unterminated 4H-SiC(112̄0) surface, surface Si atom (bonded to 3 C, and to N of the adsorbate; level with the adsorbate-free surface's top heavy atom; one of 3 alike) beside intact adsorbed Hf(NMe2)4, coverage 0.93 × 10¹⁴ cm⁻²; r²SCAN+rVV10 (remark: partly dissociated, with a bond stretched by over 18%); shortest Si–C bond length: 1.81 Å; maximum Si–C bond length: 1.91 Å; d(Si–N_ads): 1.91 Å